r²SCAN+U predicts that F₁₅VZr₃ in R3̄c has a shear modulus of 60.4 GPa, a Young's modulus of 153 GPa, a negative ratio of transverse to axial strain of 0.26, a mass per unit volume of 4.44 g cm⁻³, an incompressibility K of 107 GPa and a universal elastic anisotropy index of 2.1.
r2SCAN predicts that Ru4Pt3 in I4/mmm has a shear modulus of 159 GPa, a Young's modulus of 406 GPa, a negative ratio of transverse to axial strain of 0.28, a mass per unit volume of 16.5 g cm⁻³, an incompressibility K of 302 GPa and a universal elastic anisotropy index of 0.28.